DFT results

Q: What does r2SCAN give for Cl migration by the interstitial mechanism in Ni2Al3 (P-3m1) (at the highest saddle for diffusion within the (001) plane, Cl next to 1 Ni and 4 Al)?
A: The shortest chlorine-nickel distance is 2.23 Å, the shortest chlorine-aluminum distance is 2.29 Å and the d(Cl–nearest ideal Al site) is 2.04 Å.